## N2H4 adsorbed on hydroxylated rutile SnO2(110), with 4.7 terminal OH and 4.7 bridging OH per nm², coverage 0.78 per nm², intact
r2SCAN+rVV10 results
deformation energy of the substrate: 0.19 eV
adsorbate strain energy (distortion/interaction analysis): 0.01 eV
interaction energy of the deformed adsorbate and surface: -0.89 eV
nonlocal dispersion contribution to the adsorption energy: -0.17 eV
change in zero-point energy upon adsorption: 0.08 eV
highest harmonic wavenumber of the adsorbate: 3535 1/cm

## dissociation of RuH2(CO)2⁻ into RuH(CO)2⁻ and H in the gas phase
ωB97M-V//ωB97X-D3(BJ) results
remark: not checked against measurements
fragmentation energy at 0 K: 2.78 eV

## alpha-quartz SiO2 (space group P3221), Zr on Si's site
DD-RSH-CAM results
remark: less sure for a partly filled d or f shell; the carriers may be the host's own; the host's gap may be too wide
trap level E_t − E_v (0/2−): 9.40 eV
trap depth E_c − E_t (0/2−): 1.53 eV

## pristine Ru(0001), TiCl4 adsorbed on a full inhibitor layer of aniline (bound by aniline → C6H6N* + ½ H2; 1.9 per nm²), 1.57 nm² supercell
r2SCAN+rVV10 results
remark: not checked against measurements
energy of molecular adsorption, with negative values meaning bound: -2.79 eV

## Zn13Rh (space group C2/m), r2SCAN-relaxed structure, c < b < a
r²SCAN results
average Fermi velocity: 10.3 ×10⁵ m/s

## Ni5LaP3 (space group Cmcm), at the r2SCAN equilibrium geometry, lattice constants ordered a < c < b
HSE06 + Boltzmann transport with a constant mean free path results
remark: the same calculation in r2SCAN missed its lab check
295 K Hall concentration (unsigned, from the mean Hall coefficient): 3.50 ×10²² cm⁻³
Hall mobility μ_H at 295 K per nanometer of mean free path: 0.984 cm2/V·s

## silicon-rich amorphous SiN:H containing 13 at.% hydrogen (modeled as Si52N56H16), reaction Si-N + H2O → Si-OH + H-N of one molecule with one Si-N bond, at one 1.75 Å bond picked for a low transition state, with the attacked Si bonded to 3 N and 1 Si, and the leaving N to 1 H and 2 Si at angles of 109° and 123° to the bond
transition-state theory on r2SCAN+rVV10 results
remark: not checked against measurements; the glass is a bond-switching model; the attacked bond doesn't fully break; no tunnelling or back reaction
log₁₀(k_0/s⁻¹) at 900 °C, with the zero-point term absorbed into the prefactor k_0: 11.0

## amorphous Ga2O3, Ga atom (bonded to 5 O; to 4 O without the defect; 3.97 Å from the defect) at an O vacancy (charge 0; the missing O was bonded to 3 Ga; nearest metals Ga at 1.4 Å, Ga at 1.5 Å, Ga at 2.3 Å, Ga at 3.2 Å and Ga at 3.6 Å)
LAK on r2SCAN geometries results
remark: such values missed their lab check; a learned potential made the glass
C_Q(⁷¹Ga): -20.5 MHz

## hydroxylated monoclinic ZrO2 (-111) surface with a bridging OH density of 4.5 nm⁻², reaction hexyne → C6H10* (in which its C bonds to the surface's O; hexyne = 3-hexyne), lateral cell area 1.33 nm², under 10 Pa of gas
transition-state theory on HSE06-D3(BJ)//r2SCAN+rVV10 results
remark: r2SCAN+rVV10 missed its lab check on sticking probabilities; with estimated vibrations
decadic logarithm of the rate coefficient in s⁻¹ for reaction out of the adsorbed state at 250 °C: -1.2

## W substituting for Ru at the Σ3 (111)[1-10] symmetric tilt grain boundary in CsCl-type RuAl, one solute atom per 0.62 nm²
r²SCAN results
remark: not checked against measurements
solute binding energy at the most stable site relative to a substitutional site in bulk RuAl, negative if bound: -0.80 eV

## w-Al0.67Sc0.33N with 6.25% O on the anion sublattice and 2.08% compensating vacancies on the cation sublattice, σ = 0, single SQS configuration, Al31Sc16N45O3
HSE06 results
remark: this method missed its lab check
calculated VBM–CBM gap (counting any defect levels): 4.41 eV

## 4H-SiC(000-1) surface with each topmost C atom terminated by one H atom, etch step (*Si)3CH + H2O(g) → (*Si)3C(OH) + H2(g) (H2O replacing H), 0.98 nm² surface cell
HSE06-D3(BJ)//r2SCAN+rVV10 results
remark: on the hexagonally stacked one of this polytype's two terraces
calculated electronic band gap of the thin slab prior to the step, with surface states included: 3.52 eV
HOMO level of the slab before the etch step (E_vac = 0): -4.45 eV
slab conduction band minimum (CBM) including surface states, relative to vacuum, before reaction: -0.93 eV
calculated band gap of the thin slab at the transition state, including surface states: 1.87 eV
calculated HOMO–LUMO gap of the thin slab after the step (including surface states, any gaseous product removed): 3.46 eV
E_HOMO of the reacted slab (E_vac = 0, any gas product removed): -4.71 eV

## pristine Mo(110), reaction [C6H5N]H* + GaMe3 → [C6H5N]GaMe2* + CH4 (GaMe3 = trimethylgallium) at a full inhibitor layer of aniline (bound by aniline → C6H6N* + ½ H2; 2.6 per nm²), lateral cell area 1.54 nm², under 10 Pa of gas
transition-state theory on optB88-vdW//r2SCAN+rVV10 results
remark: not checked against measurements; with estimated vibrations
Arrhenius E_a of the reaction from the adsorbed state at 250 °C: 1.48 eV
decadic logarithm of the rate coefficient in s⁻¹ for reaction out of the adsorbed state at 250 °C: -3.4
log10 of the reverse rate constant in s⁻¹ at 250 °C: -3.3
decadic logarithm of the reaction probability per incident molecule at 250 °C: -13.3

## zero-bias junction of w-GaN(0001) with C-terminated TiC(111) on both sides, 8-cation-layer monodomain film, rock-salt TiC electrodes strained to match it
r2SCAN+rVV10 results
remark: not checked against measurements; an interface reacted; a band edge is near the Fermi level in r2SCAN+rVV10, so carriers may spill into the film
out-of-plane zero-field polarization of the structure at the film center, relative to the layered hexagonal phase: 137.7 μC/cm2
electric displacement field at the center of the film: 142.5 μC/cm2

## otherwise adsorbate-free Si(001)(2×1), band of the Si-Si stretch of SiH2 bonded to two Si (mixed with the motion of the slab's own bonds; the lower in wavenumber of 2 such; one mode per cell) at the reacting site before the step SiH2* → Si* + H2(g) (bridging the two atoms of one dimer (Si and Si)), cell area 2.4 nm²
PBEsol results
remark: not checked against measurements; less sure, as it couples to atoms that were held
infrared band strength per cell for out-of-plane polarisation: 0.0 km/mol

## Ru on Mo's site in free-standing monolayer 2H-MoSe2
rev-vdW-DF2 results
remark: such values missed their lab check
trap level E_t − E_v (0/1−): 1.54 eV
trap depth E_c − E_t (0/1−): -0.05 eV
Fermi-level position of the 0/-1 charge-state transition, with the vacuum level as zero: -3.99 eV

## O-terminated TiN(111) (1 ML of O on the sites of the next N layer, with H on one third of the O atoms), F atom (in F4S, which has no bond to the surface; bonded to S; accepting an H bond from O; one of 2 alike) of reacted SF6 (split into F4S (with no bond to the surface) and 2 × F (on Ti)), areal coverage of 1.08 per square nanometer
RPBE ΔSCF on r2SCAN+rVV10 geometries results
remark: not checked against measurements; an idealized termination; other products may be lower; a charge-transfer final state, so the main line may lie higher
ΔBE(F 1s) vs. F bonded to S in SF6(g) (adsorbate-free surface work function Φ added): -5.89 eV

## Si3Ge (P-4m2) with Te on 6.25% of the Ge sites (7.5×10²⁰ cm⁻³), ordered alloy, periodic array of neutral dopants, at the undoped r2SCAN lattice, no spin-orbit coupling
TASK on r2SCAN geometries results
remark: the same calculation in HSE06 missed its lab check; the sampled k-points may miss some valleys
optical effective mass m*_opt of the dopant-free host with as many extra electrons and a uniform neutralizing background: 0.451 m_0
unscreened plasma frequency of the undoped host with the same number of electrons in a jellium background: 2.15 eV

## the gas-phase ion-pair formation e⁻ + AlOI → AlI⁺ + O⁻ + e⁻
CCSD(T)//ωB97X-D3(BJ) results
remark: not checked against measurements
thermochemical reaction threshold ΔE(0 K): 11.79 eV

## SiGe:Bi (F-43m, N_Bi = 3.7×10²⁰ cm⁻³, 1.56% of Si sites), ordered alloy phase, periodic dopants in the neutral charge state, undoped r2SCAN lattice vectors, spin-orbit effects omitted
LAK on r2SCAN geometries results
remark: the same calculation in HSE06 missed its lab check; the mass is rough, as the band is strongly mixed
optical m* for n-type carriers: 0.363 m_0
unscreened plasma energy ħω_p: 1.18 eV

## Σ17 (223)[1-10] symmetric tilt grain boundary in bcc Nb
r2SCAN + Landauer transport results
remark: this method missed its lab check; may not be converged
area-normalized resistance: 0.528 fΩ m²
mean electron reflectivity: 49.8 %
ballistic Landauer conductance per unit area: 0.9423 ×10¹⁵ S/m²

## the aqueous conversion of [Ce(HO2)2(H2O)5]⁺ (square antiprismatic, doublet, ligand bound by 2 O and 1 OH, protonated at O and coordinated O) to [Ce(HO2)2(H2O)4]⁺ (square antiprismatic, doublet, ligand bound by 2 O and 2 OH, protonated at coordinated O ×2), balanced by liquid water; ligand, in any protonation state: peroxide
ωB97M-V/SMD//B3LYP-D4 with 12 explicit outer waters and a learned potential's vibrations results
remark: not checked against measurements; unsure by about 10 kJ/mol
change in standard Gibbs free energy at 25 °C: 2.0 kJ mol⁻¹

## a-Si3N4 slab terminated by NH2 (4.3 nm⁻²) and NH (4.3 nm⁻²), reaction Ru(tmm)(CO)3 → Ru(tmm)(CO)2* + CO (Ru(tmm)(CO)3 = tricarbonyl(trimethylenemethane)ruthenium) at a full inhibitor layer of hexafluoroacetylacetone (enol) (bound by Hhfac + NH2* → C5HO2F6* + NH3; 1.7 per nm²), less one molecule per cell,, lateral cell area 1.16 nm², under 10 Pa of gas
transition-state theory on ωB97M-V//r2SCAN+rVV10 results
remark: not checked against measurements; an unconfirmed saddle; its edge-sharing tetrahedra may be unusually reactive; one patch of a glass that a learned potential made; the slab has a lower form; with estimated vibrations
log10(r_net / s⁻¹) per site at 150 °C, competing reactions neglected: -12.7
log10(r_net / s⁻¹) per site at 250 °C, competing reactions neglected: -10.3
log10(r_net / s⁻¹) per site at 350 °C, competing reactions neglected: -8.7

## clean MgO(100) surface, etch step COF2(g) → COF (on 1 Mg and 1 O) + F (on 2 Mg) (COF2 breaking its C-F bond), 1.41 nm² surface cell
rev-vdW-DF2//r2SCAN+rVV10 results
remark: not checked against measurements; a lower path may exist; the path starts from an adduct; the saddle covers only a later part of the step; the saddle may be that of another motion
forward barrier from the starting geometry of the path: 0.63 eV
transition-state energy relative to the separated reactants: -0.64 eV

## Σ55 (756)[11-2] symmetric tilt grain boundary in fcc Ir
r²SCAN results
remark: not checked against measurements
work of separation relative to the crystal's relaxed free surfaces: 4.01 J m-2
ideal brittle fracture energy of the perfect lattice on the GB planes: 5.57 J m-2

## the gas-phase protolysis GeCl4 + N2H4 → GeCl3NHNH2 + HCl
transition-state theory with Eckart tunneling on r2SCAN-D4//ωB97X-D3(BJ) results
remark: the same calculation in ωB97M-V missed its lab check on rates
base-10 logarithm of the limiting high-pressure rate constant k_∞ in cm³ molecule⁻¹ s⁻¹ at 100 °C: -19.2
base-10 logarithm of the limiting high-pressure rate constant k_∞ in cm³ molecule⁻¹ s⁻¹ at 200 °C: -18.1
base-10 logarithm of the limiting high-pressure rate constant k_∞ in cm³ molecule⁻¹ s⁻¹ at 300 °C: -17.4
base-10 logarithm of the limiting high-pressure rate constant k_∞ in cm³ molecule⁻¹ s⁻¹ at 400 °C: -16.9

## isolated Zn atom dissolved in sp²-bonded a-BN, charge q = +2, E_F − E_VBM = E_g/2, mean of the per-cell minimum-energy sites
HSE06 on r2SCAN geometries results
remark: not checked against measurements; the glass is a bond-switching model; the glass settled further in some cells
solution energy relative to a free Zn atom: -0.06 eV

## reduced-density amorphous InGaZnO4 (ρ = 5.24 g cm⁻³), Ga atom (bonded to 4 O; 3.56 Å from the defect) at an O vacancy holding one H (charge +1; as H on metal; the missing O was bonded to 2 Ga and 1 Zn; nearest metals Ga at 1.8 Å, Ga at 1.9 Å, Zn at 2.6 Å, Zn at 3.0 Å and Zn at 3.2 Å)
r²SCAN results
remark: not checked against measurements; a learned potential made the glass; without the cell's charged background, about 0.2 eV higher per unit of positive charge; with the core hole its sign may differ
initial-state ΔBE(Ga 1s) vs. the Ga mean in the defect-free film: 0.41 eV
Ga 1s binding energy shift in the initial-state approximation, relative to the same atom without the defect: 0.02 eV

## organosilicate glass (SiCOH) with one methyl group to three Si (modelled as Si30C10O55H30), reaction Si-O + H2O → Si-OH + H-O of one molecule with one Si-O bond, at one 1.6 Å bond picked as typical, with the attacked Si bonded to 4 O, and the leaving O to 2 Si at an angle of 145° to the bond
r2SCAN on r2SCAN+rVV10 geometries results
remark: not checked against measurements; the glass is a bond-switching model
ΔE(free molecule + empty glass → pre-reaction complex): -0.21 eV

## (01-12) InF3 surface, reaction In* + 3 F* + SiBr4(g) → In vacancy + InF2Br(g) + SiFBr3(g) at a top In atom (originally bonded to 6 F), 1.17 nm² surface cell
HSE06-D3(BJ)//r2SCAN+rVV10 results
remark: r2SCAN+rVV10 missed its lab check on which materials etch
overall reaction energy per atom removed: 3.48 eV

## gaseous LaMe, name: methyllanthanum
B2GP-PLYP-D3(BJ)//ωB97X-D3(BJ) results
electronic energy difference (triplet minus singlet): 0.22 eV

## O dangling bond (backed by two Al) near the interface of amorphous Al2O3 on monolayer MoS2, within non-crystalline Al2O3, 2.1 Å from interface no. 2
HSE06+D3(BJ) results
remark: one site in one model; shallow levels aren't counted
ground-state charge for an electron chemical potential at the VBM of monolayer MoS2: 0.00 e
equilibrium charge state (E_F at the 1L-MoS2 CBM): -1 e